First-principles data

PBEsol on HSE06 geometries run on IGZO (InGaZnO4) (P2/m), V_Ga-V_O associate, Ga and Zn ordered in rows, charge 0, spin 1/2, on the O site with 2 Ga and 2 Zn at a mean 1.99 Å, about C1 symmetry, nucleus: In with 6 O at 2.10 to 2.26 Å, 4.75 Å from the atom with the most spin (remark: the isotropic part lacks core polarization) finished: Fermi contact hyperfine parameter a of ¹¹⁵In = -24.1 MHz, b(¹¹⁵In) (A∥ = a + 2b) = 0.75 MHz
HSE06 run on bixbyite indium oxide, Mg_In-V_In associate, charge 0, spin 1, on the In site with 6 O at a mean 2.18 Å and the In site with 6 O at a mean 2.19 Å, about C1 symmetry, nucleus: In with 5 O at 2.09 to 2.16 Å, 3.71 Å from the atom with the most spin (remark: the isotropic part lacks core polarization) finished: Fermi contact hyperfine parameter a of ¹¹⁵In = -9.41 MHz, b(¹¹⁵In) (A∥ = a + 2b) = 0.72 MHz